Formula, Space group, Case, Theory, Result
ZrSnSSe3, P3m1, -1.2% biaxial strain in the (0001) plane, SevenNet-l3i5+D3(BJ) (machine-learned potential), strain-induced change in total energy 2.808 meV per atom; ⟨σ∥⟩ (tension positive) -1.536 GPa
AgInAu2Sn intermetallic, P3m1, -2.4% equibiaxial strain in (10-10), PET-OMat-S (machine-learned potential), strain-induced change in total energy 0.760 meV per atom; ⟨σ∥⟩ (tension positive) -0.252 GPa
niobium tungsten oxide Nb3WO8, P2/m, "ε_[010] = -3%, uniaxial", PET-MAD-S 1.6 (machine-learned potential), strain-induced change in total energy 8.956 meV per atom; axial stress under uniaxial loading (tensile positive) -8.719 GPa
NiAl intermetallic, R-3m, -0.8% equibiaxial strain in (0001), EAM (force field), strain-induced change in total energy 1.554 meV per atom; ⟨σ∥⟩ (tension positive) -2.601 GPa
Mg2Pb, Fm-3m, +0.75% biaxial strain in the (001) plane, EAM (force field), strain-induced change in total energy -0.092 meV per atom; ⟨σ∥⟩ (tension positive) -0.060 GPa
PbSiGe2, Pmm2, "ε_[100] = +4.5%, uniaxial", PBE, strain-induced change in total energy 11.67 meV per atom; axial stress under uniaxial loading (tensile positive) 2.987 GPa
hafnium titanium oxide HfTi3O8, C222, +3% equibiaxial strain in (100), GFN1-xTB (tight binding), strain-induced change in total energy 10.74 meV per atom; ⟨σ∥⟩ (tension positive) 5.226 GPa
sodium iron oxide NaFeO2, R-3m, "ε_[0001] = +0.8%, uniaxial", CHGNet 0.3.0 (machine-learned potential), strain-induced change in total energy 0.236 meV per atom; axial stress under uniaxial loading (tensile positive) 0.857 GPa
PdPBr, P2_12_12_1, -1% equibiaxial strain in (100), PBE, strain-induced change in total energy 1.073 meV per atom; ⟨σ∥⟩ (tension positive) -0.774 GPa
Cd2TeSe, Cm, "ε_[010] = +1.5%, uniaxial", PET-MAD-S 1.6 (machine-learned potential), strain-induced change in total energy 0.797 meV per atom; axial stress under uniaxial loading (tensile positive) 0.544 GPa
ScInGa2O6, P3m1, +0.5% biaxial strain in the (0001) plane, PET-OMat-S+D3(BJ) (machine-learned potential), strain-induced change in total energy 0.648 meV per atom; ⟨σ∥⟩ (tension positive) 1.754 GPa
magnesium copper selenide MgCu2Se2, P-4m2, "ε_[100] = +1%, uniaxial", PBE, strain-induced change in total energy 0.343 meV per atom; axial stress under uniaxial loading (tensile positive) 0.592 GPa